Ti4Cu8Al3Sn (Pm-3m) / r2SCAN meta-GGA / bulk modulus: 146 GPa
La2Re3O9 (P-3c1), (10-12)-oriented surface / r2SCAN meta-GGA (remark: may be polar) / surface energy: 1.48 J/m²
Y2RhSb (Pnma) / r2SCAN meta-GGA / density: 6.54 g/cm³ / energy above competing phases: 120 meV/atom / cohesive energy: 5.07 eV/atom / states at Fermi level: 0.46 per eV per atom
MnNi3Al4 (R-3m), (10-14)-oriented surface / r2SCAN meta-GGA / work function: 4.20 eV
AgCuInGaS4 (I-4) / r2SCAN meta-GGA / density: 4.71 g/cm³ / energy above competing phases: 7 meV/atom / cohesive energy: 3.61 eV/atom
La5Ni2As (P212121) / r2SCAN meta-GGA / net magnetic moment: 0.00 μB per atom
SrCrCoPdP3 (P2_1/m) / r2SCAN meta-GGA / density: 5.71 g/cm³ / energy above competing phases: 155 meV/atom / cohesive energy: 4.11 eV/atom / states at Fermi level: 0.41 per eV per atom
SrCoAs2O7 (P2_1/c) / r2SCAN+U (remark: the magnetic order is undecided) / largest atomic moment: 2.57 μB / magnetisation: 0.00 T / lead of parallel spins over the best other order: -1 meV per magnetic atom